Computed values

Within PBEsol, Zr2S2SeTe [P21/m] is found to have a formation enthalpy of -1.34 eV atom⁻¹. Pb2Te3 (lead telluride) [P1] was studied in SevenNet-l3i5 (machine-learned potential), where its formation enthalpy equals -0.25 eV atom⁻¹.